| Crystal | Symmetry | System | Theory | Remark | Result |
|---|---|---|---|---|---|
| amorphous In-Ga-Zn oxide (In:Ga:Zn = 3:2:1) | - | O atom (bonded to 2 In and 1 Ga; 3.44 Å from the defect) at an O vacancy (charge +2; the missing O was bonded to 1 In, 1 Ga and 1 Zn; nearest metals Ga at 2.2 Å, In at 2.5 Å, Zn at 2.6 Å, In at 3.1 Å and Ga at 3.5 Å) | LAK on r2SCAN geometries | such values missed their lab check; a learned potential made the glass | ¹⁷O quadrupole coupling C_Q (eQV_zz/h) 4.49 MHz |
| non-crystalline Ga-Zn oxide of metal composition Ga:Zn = 2:1 | - | O atom (bonded to 3 Ga; 3.99 Å from the defect) at interstitial H (charge -1; as a hydroxyl; nearest metals Ga at 2.2 Å, Ga at 2.2 Å, Zn at 2.4 Å, Ga at 2.9 Å and Ga at 3.1 Å) | LAK on r2SCAN geometries | such values missed their lab check; a learned potential made the glass; metals trap two of the electrons | ¹⁷O quadrupole coupling C_Q (eQV_zz/h) 5.77 MHz |
| CH-covered Al/Cu-terminated η2-CuAl(001) surface (axes b < c < a) | - | slab cell with a surface area of 1.23 nm² | rev-vdW-DF2 | the surface itself rearranges | WF at 5.7 per nm² 4.00 eV; mean Bader partial charge summed over each adsorbate, at 5.7 adsorbates per square nanometer -1.76 e; WF at 8.1 per nm² 4.05 eV; mean Bader partial charge summed over each adsorbate, at 8.1 adsorbates per square nanometer -1.79 e; WF at 9.7 per nm² 3.85 eV; mean Bader partial charge summed over each adsorbate, at 9.7 adsorbates per square nanometer -1.81 e |
| bare Ge(100), with buckled dimers (p(2×2)) | - | band of the torsion of CH3 bonded to N (mixed with the skeletal bend at Hf bonded to two Ge and three N; 4 modes per cell) at the reacting site after the step Hf(NMe2)4 → Hf(NMe2)3* + NMe2*, 1.3 nm² cell | DFT-PBEsol | another conformer than in r2SCAN+rVV10; the product may have lower forms | intensity-weighted centroid of the harmonic frequencies 301 cm-1 |
| 3C-SiC | - | iron replacing silicon, 1 × 10^20 defects per cm^3, each with charge +2 and 2 unpaired electrons, no phonon scattering by free carriers | r2SCAN + T-matrix and Boltzmann transport | this method missed its lab check on dopants that give free carriers; leaves out scattering by the defect's spin or reorientation | ⟨τph-def⁻¹⟩ at 2 THz (mass difference only) 0.070 ns⁻¹; ⟨τph-def⁻¹⟩ at 3 THz (mass difference only) 0.42 ns⁻¹; ⟨τph-def⁻¹⟩ at 4 THz (mass difference only) 1.7 ns⁻¹; ⟨τph-def⁻¹⟩ at 6 THz (mass difference only) 21 ns⁻¹; ⟨τph-def⁻¹⟩ at 8 THz (mass difference only) 100 ns⁻¹; ⟨τph-def⁻¹⟩ at 12 THz (mass difference only) 41 ns⁻¹ |
| W | Im-3m, No. 229 | ordered alloy formed by replacing 1 out of every 16 W atoms with Cr, W15Cr (Pm-3m), neutral cell | DFT-r2SCAN | good to about 1 Å³ | volume difference from the pure host crystal per chromium atom -3.9 Å3 |
| amorphous InGaZnO4 | - | Zn atom (with a share of the trapped electrons; neighbours O at 2.08, 2.08, 2.08 and 2.30 Å; nearest metal Zn at 2.53 Å; 1.79 Å from the defect) at an O vacancy with one H 3.5 Å away (charge -1; as H on metal; the missing O was bonded to 3 In and 1 Zn; the metals nearest to the vacant site are Zn at 1.5 Å, Zn at 1.7 Å, Zn at 1.8 Å, Zn at 2.4 Å and Zn at 3.2 Å) | LAK on r2SCAN geometries | such values missed their lab check; a learned potential made the glass; metals trap two of the electrons, and in HSE06 such forms are almost never as stable as charge +1; includes a lasting rearrangement of the glass | C_Q(⁶⁷Zn) 14.3 MHz; EFG asymmetry parameter η 0.22 |
| tetragonal TiAl | P4/mmm, No. 123 | free-standing wire, 1.71 nm across and running along [110],, hkl referred to the four-atom cell, 40 atoms/period (Al20Ti20) | PBEsol on rescaled r2SCAN geometries | not checked against measurements | excess energy with respect to bulk at 0 K 0.500 eV per atom; effective surface energy γ_eff at 0 K (excess energy per nominal area) 2.15 J/m^2 |
| amorphous Ga-Zn oxide (Ga:Zn = 5:1) | - | Ga atom (bonded to 4 O; 3.52 Å from the defect) at an O vacancy (charge +2; the missing O was bonded to 3 Ga and 1 Zn; nearest metals Zn at 2.3 Å, Ga at 2.4 Å, Ga at 2.5 Å, Ga at 2.6 Å and Ga at 3.2 Å) | HSE06 on r2SCAN geometries | such values missed their lab check; a learned potential made the glass; includes a lasting rearrangement of the glass | quadrupole interaction constant C_Q of the ⁷¹Ga nucleus -15.6 MHz |
| the reaction 1/2 [Al(N(CH3)2)3]2(g) + Ni(CH2CHCH2)2(g) → NiAl(s) + 3 CH3NCH2(g) + 2 C2H2(g) + 3/2 H2(g) + 2 CH3(g) | - | - | RPBE//rev-vdW-DF2 | this method missed its lab check, putting depositions too far uphill | reaction energy (electronic) 8.71 eV; Gibbs reaction energy at 200 °C, all gases at 1 bar each 2.45 eV; Gibbs reaction energy at 300 °C, all gases at 1 bar each 1.34 eV; Gibbs reaction energy at 400 °C, all gases at 1 bar each 0.22 eV |
| hexagonal HfB2 | P6/mmm, No. 191 | titanium diffusing by the vacancy mechanism, on the Hf sublattice, in a pair with one Hf vacancy | RPBE on r2SCAN geometries | not checked against measurements; activation energies built on it missed their lab check | barrier to migration parallel to the (001) plane 6.02 eV; Em (3D), upper bound 8.43 eV; highest saddle-point energy for solute jumps, relative to the most stable solute–vacancy pair 5.41 eV |
| the aqueous cleavage of the Zr-O bond of Zr(OH)3-OZr(OH)3 (a cluster model of ZrO2) by OH⁻ | - | no further explicit waters, etchant at 1 mol/L, hydrolysis | LC-ωPBE-D3(BJ)/SMD//B3LYP-D4 | this method missed its lab check; includes the metal's uptake of water; the metal may hold too few waters; with so few waters the separated reactants lie too high, so the etchant seems too reactive; forms with a further bridge, which can be much lower, were left out | Gibbs energy change ΔG for forming the prereaction complex from the separated reactants at 25 °C -86.1 kJ/mol; G(TS) − ΣG(isolated reactants) for Zr–O bond cleavage at 25 °C -3.8 kJ/mol; product-complex free energy at 25 °C, referenced to the free reactants -6.8 kJ/mol |
| the reaction H2* → 2 H* on Ru(10-15) precovered with 1.8 dmpd per nm² | - | 1.69 nm² cell, dmpd: 2,4-dimethylpentadienyl | RPBE//rev-vdW-DF2 | - | reverse activation energy relative to the separately adsorbed products 0.85 eV |
| non-crystalline In-Ga oxide of metal composition In:Ga = 1:1 | - | O atom (bonded to 3 In and 1 Ga; 3.51 Å from the defect) at an O vacancy with one H 3.2 Å away (charge -1; as H on metal; the missing O was bonded to 3 In and 1 Ga; the metals nearest to the vacant site are Ga at 1.7 Å, In at 1.8 Å, In at 2.5 Å, Ga at 3.6 Å and Ga at 3.7 Å) | LAK on r2SCAN geometries | such values missed their lab check; a learned potential made the glass; metals trap two of the electrons, and in HSE06 such forms are almost never as stable as charge +1; the sign means little, as η is near 1 | ¹⁷O quadrupole coupling C_Q (eQV_zz/h) 1.53 MHz |
| surface-fluorinated monoclinic HfO2(001) bearing 7.6 bridging fluorine atoms per square nanometer | - | surface O atom (bonded to 2 Hf, and to Si of the adsorbate; 0.1 Å below the adsorbate-free surface's top heavy atom) beside reacted SiF4 (split into F3Si (on Hf and O) and F (on Hf)), adsorption density 0.95 nm⁻² | PBEsol ΔSCF on r2SCAN+rVV10 geometries | its lab check passed, but had no case like this; one of several forms of this termination; the surface is metastable, as it has a lower form; other products may be lower | BE(O 1s) relative to E_vac of the surface prior to adsorption (single-line experimental calibration) 538.11 eV; O 1s BE shift from the substrate signal 1.60 eV |
| reaction of Si(NHSiH3)2F-NHSiH3 (cluster model of silicon nitride) with acetic acid in water that cleaves the Si-N bond | - | 1 M etchant, 3 more waters treated explicitly, associative channel | B3LYP-D4/C-PCM | this method missed its lab check; ωB97M-V's Si-N barriers are far below those from measured etch rates | Gibbs energy change at 25 °C on going from the structure at the foot of the ωB97M-V barrier to the one at its top 53.5 kJ/mol |
| fluorinated silica glass (SiOF) at 7 at.% F (simulated as Si36F8O68) | - | one HCl molecule, at one cell's bottleneck, in a ring of 10 Si and 10 O atoms, centred 1.74 Å from the nearest atom of the undisturbed glass, closest contact H to O 1.82 Å | r2SCAN on r2SCAN+rVV10 geometries | not checked against measurements; the glass is a bond-switching model | energy barrier for permeation from the gas phase to the highest saddle point on the most favourable path through the glass 1.28 eV; migration barrier from the lowest-energy site to the highest saddle point on the most favorable path through the glass 1.44 eV |
| amorphous In2O3 | - | O atom (bonded to 3 In; 3.09 Å from the defect) at an O vacancy (charge 0; the missing O was bonded to 4 In; nearest metals In at 2.0 Å, In at 2.2 Å, In at 2.5 Å, In at 2.5 Å and In at 3.4 Å) | HSE06 on r2SCAN geometries | such values missed their lab check; a learned potential made the glass; it may ionize in a larger cell | ¹⁷O quadrupole coupling C_Q (eQV_zz/h) 5.81 MHz |
| Ga substituting for Si near the SiO2/Al0.25Ga0.75N interfaces on both polar faces | - | 2.0 Å into the amorphous SiO2 from interface 2, the N face, (000-1), of Al0.25Ga0.75N against SiO2, at a site bonded to 1 N + 3 O, Fermi level at the VBM of Al0.25Ga0.75N, against α-Ga and Si | DFT-r2SCAN | one site in one model; not checked against measurements | ΔHf (q = 0) 4.14 eV; ΔHf (q = -1) 4.81 eV |
| non-crystalline In-Zn oxide of metal composition In:Zn = 2:1 | - | O atom (bonded to 4 In; 3.25 Å from the defect) at an O vacancy (charge 0; the missing O was bonded to 2 In and 1 Zn; nearest metals In at 1.5 Å, In at 1.9 Å, Zn at 2.1 Å, Zn at 3.6 Å and In at 3.6 Å) | DFT-r2SCAN | not checked against measurements; a learned potential made the glass; includes a lasting rearrangement of the glass; with the core hole its sign may differ | O 1s BE shift (initial state only) vs. mean O BE of the defect-free film -0.37 eV; ΔEB(O 1s, initial state) with respect to the same site in the defect-free cell -0.12 eV |
| OH-terminated α-Al2O3(0001) with a bridging-OH coverage of 15.3 per nm² | - | reaction O-H* + Cu(hfac)2 → O-Cu(hfac)* + Hhfac (first ligand exchange), in-plane supercell area 1.37 nm² | r2SCAN+rVV10 | not checked against measurements | ΔE_ads before reaction (negative if bound) -2.02 eV; reaction energy from separated reactants to separated products 0.29 eV; overall reaction energy at the best site found, separated reactants to separated products -0.13 eV; energy of reaction from isolated reactants to adsorbed products, before any product desorbs -0.87 eV; desorption energy of the gaseous product 1.16 eV |
| bare Al(111) | - | reaction F* + BF2* → BF3 (ligand's removal by a reducing agent's fragment; following BF3 → BF2* + F*; the grafted B is bonded to one Al of the surface), 1.10 nm² cell | rev-vdW-DF2//r2SCAN+rVV10 | not checked against measurements; includes a rearrangement after desorption | desorption energy of the gaseous product -0.11 eV |
| bare Mo(110) slab | - | surface Mo atom (bonded to 10 Mo, and to 2 C of the adsorbate; 0.1 Å above the adsorbate-free surface's top heavy atom) beside intact adsorbed 2,2,6,6-tetramethyl-3,5-heptanedione (enol), adsorption density 0.65 nm⁻² | PBEsol ΔSCF on r2SCAN+rVV10 geometries | its lab check passed, but had no case like this | Mo 3d5/2 core-level binding energy relative to EF (calibrated against one experimental peak) 227.63 eV; Mo 3d5/2 BE shift from the substrate signal -0.26 eV |
| amorphous multicomponent oxide with In, Ga and Zn cations in a mole ratio of 1:1:2 | - | Zn atom (bonded to 4 O; 3.57 Å from the defect) at an O vacancy holding one H (charge -1; as H on metal; the missing O was bonded to 1 In, 1 Ga and 2 Zn; nearest metals In at 2.0 Å, Zn at 2.0 Å, Zn at 2.1 Å, Ga at 2.2 Å and Zn at 3.4 Å) | DFT-r2SCAN | such values missed their lab check; a learned potential made the glass; metals trap two of the electrons, and in HSE06 such forms are almost never as stable as charge +1 | C_Q(⁶⁷Zn) -19.7 MHz; EFG asymmetry parameter η 0.85 |
| orthorhombic MoN | Pnma, No. 62 | tin diffusing by the vacancy mechanism, on the Mo site, paired with a V_Mo, axes b < c < a | DFT-r2SCAN | a structure wasn't relaxed in its final electronic state | net Bader charge of the Sn atom in the transition state 1.63 e; μ(Sn) at the transition state 0 μ_B; transition-state relaxation volume 5.2 Å3; closest Sn-N contact in the saddle-point configuration 2.19 Å; closest Sn-Mo contact in the saddle-point configuration 2.66 Å |
| gallium vacancy in the vicinity of the interface between a pseudomorphic Al0.25Ga0.75N layer and GaN(0001) | - | interface 1: Ga-polar GaN(0001) against Al0.25Ga0.75N, site 6.2 Å into GaN with 4 N neighbours | DFT-r2SCAN | one site in one model; a metastable level in HSE06; a broken-symmetry spin state; the same calculation in HSE06 missed its lab check | +1/0 trap level above the GaN valence band edge 0.06 eV |
| hydroxylated anatase TiO2(001) slab with 4.7 terminally bound OH per nm² of surface | - | surface O atom (bonded to H and 2 Ti; 1.3 Å below the adsorbate-free surface's top heavy atom) beside intact adsorbed Si(nPr)Cl3, adsorption density 0.78 nm⁻² | HSE06 ΔSCF on r2SCAN+rVV10 geometries | its lab check passed, but had no case like this; the real surface's full reconstruction is left out | BE(O 1s) relative to E_vac of the surface prior to adsorption (single-line experimental calibration) 537.03 eV; O 1s BE shift from the substrate signal 1.27 eV |
| clean Si0.5Ge0.5(001)-2×1 slab | - | band of the torsion of BH2 bonded to Si (one mode per cell) at the reacting site after the step BH3(g) → BH2* + H* (at the two atoms of one dimer (bare Si and bare Si)), 2.5 nm² per periodic cell | rev-vdW-DF2 | the product may have lower forms | harm. freq. 479 cm-1 |
| (2×2) adatom and rest-atom reconstruction of bare Si(111) | - | surface Si atom (bonded to 3 Si, and to Cl of the adsorbate; 0.2 Å above the adsorbate-free surface's top heavy atom) beside reacted SiMe3Cl (split into C3H9Si (on Si) and Cl (on Si)), adsorption density 0.65 nm⁻² | r2SCAN on r2SCAN+rVV10 geometries | the real surface's full reconstruction is left out; other products may be lower | net Bader charge of the silicon atom in the ground state 0.70 e; QTAIM charge of Si in the presence of the core hole, including the hole's charge -0.22 e |
| gas-phase abstraction from Ta(CH3)3Cl2 by CF3 to form Ta(CH2)(CH3)2Cl2 and CHF3 | - | - | CCSD(T)//ωB97X-D3(BJ) | the same calculation in ωB97M-V missed its lab check on transition metals' reaction enthalpies | enthalpy change of the reaction at 298 K -39.3 kJ/mol |
| hexagonal Co | P63/mmc, No. 194 | (0001) cleavage through a layer of substitutional Ir on Co sites, Ir coverage 4.78 atoms nm⁻² or 1 per 4 primitive 1×1 cells, no net cell charge, cleavage through a 1.98 Å interlayer gap | r2SCAN on rescaled PBEsol geometries | not checked against measurements | relaxed work of separation W_sep (both surfaces combined) 4.23 J/m^2 |
| Sn-O bond breaking by aqueous HF/H3O⁺ etchant in the SnF3-OSi(OH)3 cluster model of Sn silicate | - | 3 extra explicit H2O, [preassociated etchant] = 1 M, via initial coordination of the entering group to the metal | ωB97M-V/C-PCM//B3LYP-D4 | this method missed its lab check; includes the metal's uptake of water; the metal may hold too few waters; forms with a further bridge, which can be much lower, were left out | Gibbs energy change ΔG for forming the prereaction complex from the separated reactants at 25 °C -83.4 kJ/mol; free energy of TS1 (Sn–F formation with H transfer) relative to the isolated reactants at 25 °C -53.5 kJ/mol; Gibbs free energy of the first intermediate (bond intact, new non-water ligand on the metal) relative to the separated reactants at 25 °C -97.7 kJ/mol; free energy of intermediate 2, with the bond unbroken and a new non-aqua ligand on the metal centre, relative to the isolated reactants at 25 °C -86.4 kJ/mol; ΔG‡ for Sn-O bond cleavage via TS3 measured from the separated reactants at 25 °C -69.4 kJ/mol; product-complex free energy at 25 °C, referenced to the free reactants -101.3 kJ/mol |